First-principles data

* MgNi2Al (Fm-3m): GGA-PBEsol elastic stiffness coefficient c44 99.71 GPa, ν_VRH 0.315, v_L (polycrystal) 6.120 km s⁻¹, transverse acoustic velocity v_T in polycrystalline form 3.183 km s⁻¹, Debye temperature derived from elastic moduli 457.0 K
* TiCdCu2S2Se2 (No. 42): SevenNet-l3i5 (machine-learned potential) ΔE_f -0.63 eV per atom
* WNbTa2C2 (No. 156): MS-B86bl ΔE_f -0.44 eV per atom
* AlPd3 (No. 140): HSE ΔE_f -0.80 eV per atom
* NbW2Sb (No. 131): HSE (remark: doubtful: it includes the strain energy of another functional's geometry) ΔE_f 0.14 eV per atom
* Nb2V (No. 139): PET-OMat-S (machine-learned potential) elastic stiffness coefficient c11 214.6 GPa, elastic stiffness coefficient c12 144.8 GPa, elastic stiffness coefficient c13 146.4 GPa, elastic stiffness coefficient c33 214.1 GPa, elastic stiffness coefficient c44 -22.84 GPa
* Mo5Nb3 (No. 65): GAM ΔE_f -0.10 eV per atom
* SnZn4S5 (Imm2): r²SCAN (remark: without LO-TO splitting) highest phonon wavenumber at q = 0 (without LO–TO splitting) 331 1/cm
* In2CaO4 (No. 227), (001) in-plane biaxial strain of -1.2%: SevenNet-0 (machine-learned potential) E(ε) − E(0) 1.447 meV per atom, average in-plane normal stress (+ tensile, − compressive) -1.328 GPa
* BiInY6CO (No. 216): HSE cell volume per atom 22.6 A^3/atom
* ordered Mg0.4Zn0.6O (No. 160): GGA-PBEsol cell volume per atom 11.8 A^3/atom
* InNaK2F6 (No. 87), in the Rb2NaInF6 lattice: revPBE0 (remark: without LO-TO splitting) highest phonon wavenumber at q = 0 (without LO–TO splitting) 477 1/cm
* HgCd2MgSe4 (No. 121), (001) in-plane biaxial strain of +2.4%: HSE theoretical smallest valence-to-conduction band gap at the same k-point 1.411 eV, E(ε) − E(0) 4.452 meV per atom, average in-plane normal stress (+ tensile, − compressive) 1.031 GPa
* IrRbTe2 (No. 194), in the CsIrTe2 lattice: r²SCAN theoretical bandgap energy 1.03 eV
* CaAl2C2 (P-3m1), -3.6% biaxial strain in the (0001) plane: r²SCAN lattice constant a 3.336 Å, unit-cell parameter c 6.342 Å, volumetric mass density 3.207 g/cm³, mean nearest-neighbour distance 2.119 Å, shortest bond length from Ca to its first coordination sphere 2.655 Å, maximum distance from Ca to its first-shell neighbors 3.007 Å
* ZnNiAgLa (No. 160): r²SCAN ΔE_f -0.25 eV per atom
* Zn3Ca2SSe4 (No. 160): SevenNet-0 (machine-learned potential) bulk elastic modulus 45 GPa
* NiPdBaSi (No. 160): MACE-MPA-0 (machine-learned potential) elastic stiffness coefficient c44 14.87 GPa, ν_VRH 0.331, v_L (polycrystal) 3.955 km s⁻¹, transverse acoustic velocity v_T in polycrystalline form 1.988 km s⁻¹, Debye temperature derived from elastic moduli 237.3 K
* TeSe3O (P1): GGA-PBEsol ΔE_f -0.21 eV per atom
* Sn2CaSb (No. 123): MACE-MPA-0 (machine-learned potential) cell volume per atom 27.7 A^3/atom
* CsLiSe (P4/nmm): PET-OMat-S+D3(BJ) (machine-learned potential) elastic stiffness coefficient c44 13.55 GPa, ν_VRH 0.230, v_L (polycrystal) 3.051 km s⁻¹, transverse acoustic velocity v_T in polycrystalline form 1.807 km s⁻¹, Debye temperature derived from elastic moduli 196.3 K
* rutile GeO2, applied [001]–[110] shear of +1.5%: HSE frequency of the lowest Γ-point optical mode (negative values denote imaginary frequencies) 173.3 1/cm
* B5N4P (I-4), +2.4% uniaxial strain along [001]: HSE theoretical smallest valence-to-conduction band gap at the same k-point 4.686 eV
* TiTlAuAg2Se4 (No. 111): HSE12 Debye temperature derived from elastic moduli 101.0 K